Computed values

Al4MgO8Zn in #8, (001)-plane biaxial strain: +1.5% | PBE (remark: doubtful) | directionally averaged hole effective mass (harmonic mean): 4.165 m_e
AsGa3Sb2 in #44, (001)-plane biaxial strain: +1.6% | MACE-MPA-0 (machine-learned potential) | volume per atom: 28 Å^3/atom
GeHfO4 in #65, (001)-plane biaxial strain: +1.5% | SevenNet-l3i5 (machine-learned potential) (remark: without LO-TO splitting) | highest phonon wavenumber at q = 0 (without LO–TO splitting): 728 cm-1
EuAu2Sn in Fm-3m | PBEsol | unit cell dimension a: 7.030 Å | ρ_calc: 12.71 g/cm^3 | average distance from each atom to its closest neighbor: 3.044 Å | shortest Eu–neighbor distance in the first coordination shell: 3.044 Å | maximum first-shell bond length around europium: 3.044 Å
Ag5InO6P in #149 | PBEsol | volume per atom: 13 Å^3/atom
CGe3Si2 in #119 | r²SCAN | wavenumber of the lowest-lying optical phonon at the Brillouin zone centre (negative if imaginary): 100.5 cm-1
O6Si2Sn in #21 | HSEsol | theoretical minimum direct band gap: 4.910 eV
MoSeTe, atomically thin sheet, uniaxial ΔL/L0 = +1.5% along the in-plane direction orthogonal to a shortest lattice vector | HSE06@PBE | theoretical band gap: 1.7 eV